Li3Ba2TaN4 in C2/c by r²SCAN shifted to the HSE06 gap → absorption threshold for vertical transitions at α = 1 μm⁻¹ 3.55 eV, calculated offset of the absorption onset above the band gap 0.14 eV, absorption threshold for vertical transitions at α = 10 μm⁻¹ 3.77 eV, optical absorption coefficient for vertical transitions at a wavelength of 589 nm 0.00 per μm, ideal solar cell efficiency η (thickness L = 0.5 μm, direct absorption) 1.0 %
Rb3AgF6 in P2_1/c, #14 by r²SCAN shifted to the HSE06 gap → absorption threshold for vertical transitions at α = 1 μm⁻¹ 3.08 eV, calculated offset of the absorption onset above the band gap 0.00 eV, absorption threshold for vertical transitions at α = 10 μm⁻¹ 3.11 eV, optical absorption coefficient for vertical transitions at a wavelength of 589 nm 0.00 per μm, ideal solar cell efficiency η (thickness L = 0.5 μm, direct absorption) 1.0 %
Cs2CoF4 in I4/mmm by r²SCAN+U shifted to the HSE06 gap → absorption threshold for vertical transitions at α = 1 μm⁻¹ 6.92 eV, calculated offset of the absorption onset above the band gap 1.84 eV, absorption threshold for vertical transitions at α = 10 μm⁻¹ 6.99 eV, optical absorption coefficient for vertical transitions at a wavelength of 589 nm 0.00 per μm, ideal solar cell efficiency η (thickness L = 0.5 μm, direct absorption) 0.0 %
alpha-quartz-type gallium arsenate by r²SCAN shifted to the HSE06 gap → absorption threshold for vertical transitions at α = 1 μm⁻¹ 5.83 eV, calculated offset of the absorption onset above the band gap 0.42 eV, absorption threshold for vertical transitions at α = 10 μm⁻¹ 6.17 eV, optical absorption coefficient for vertical transitions at a wavelength of 589 nm 0.00 per μm, ideal solar cell efficiency η (thickness L = 0.5 μm, direct absorption) 0.0 %